Calculated properties

Formula & Symmetry & System & Functional & Remark & Distance from the As atom to its nearest neighbour, Mg (charge -2) [Å] & Displacement of the As atom from the lattice site (charge -2) [Å] \\
\hline
rutile magnesium fluoride & P4$_2$/mnm, no. 136 & arsenic substitutional on fluorine & HSE06 & this charge state isn't settled & 2.35 & 1.17 \\